Q: What does HISS + one-dimensional multiphonon theory with HSE06 coupling give for O on N's site next to interstitial H in β-Si3N4 (space group P63/m) (on the N site with 3 Si neighbours at a mean 1.73 Å, net spin 1 μB at charge -1 and 0 μB at charge -2, in a metastable form at charge -2) (remark: one charge is never the lowest (negative U); a lower electronic state was found; the pair isn't bound at some charges; such values missed their lab check badly, and real capture can be far faster)?
A: The direct multiphonon electron capture cross-section at 300 K, charge state -1 is 2.2e-21 cm².